Simulation summary

When B5N4As (Imm2) is calculated with PET-MAD-S 1.6 (machine-learned potential), the Hill-averaged shear modulus GH is 267.9 GPa, the Hill Young's modulus EH is 615.0 GPa, the isotropic Poisson ratio (VRH) is 0.148, the estimated Vickers hardness (empirical correlation) is 40.45 GPa, the polycrystalline longitudinal elastic wave velocity vl is 12.27 km/s and the polycrystalline transverse sound velocity is 7.890 km/s.
We ran mBEEF on AlSc3O (Pm-3m) and found that its atomic volume is 17.0 Å^3/atom.
We ran vdW-DF2 on C10H6S2 (P-1) (pressure: 2 GPa) and found that its calculated minimum vertical band gap is 2.166 eV.
We ran r2SCAN on B1 cadmium oxide and found that its lattice parameter a is 4.706 Å, its theoretical density is 8.184 g/cc, its average nearest-neighbor distance is 2.353 Å, its minimum first-shell distance around O is 2.353 Å and its maximum distance from O to its first-shell neighbors is 2.353 Å. Experimentally, CdO (Fm-3m) has a = 4.72 Å (rock salt, X-ray diffraction) and a density of 8150 kg/m³, or 8.15 g/cm³ (cubic, 298 K).
When MnFePt3Ni3 (C2/m) is calculated with SevenNet-0 (machine-learned potential), the lowest zone-center optical phonon frequency (negative if imaginary) is -34.21 cm⁻¹.
We ran LDA on Nb4TaC5 (I4/m) and found that its DOS within ~0.2 eV of EF is 0.364 states/eV per atom.
When Ni4Pt (I4/mmm) is calculated with HSE12s, the DOS within ~0.2 eV of EF is 0.392 states/eV per atom, the spin polarisation in the vicinity of the Fermi level is -46.84 % and the largest local magnetic moment (spin contribution) is 1.291 μ_B.
We ran HSE06 on Ag2Te3 (Fdd2) and found that its calculated minimum vertical band gap is 0.961 eV.
We ran EAM (force field) on PtAgNi (Imma) (pressure: 4.5 GPa) and found that its atomic volume is 13.9 Å^3/atom.
When Fe2NiSn3 (Cmmm) is calculated with HSE06, the E_form is -0.03 eV per atom.
When Cr2V3 (I4/mmm) is calculated with PBEsol, the calculated bandgap energy is 0.00 eV.
We ran RPA@r2SCAN on TaCa2O4 (I4/mmm) and found that its E_form is -2.96 eV per atom.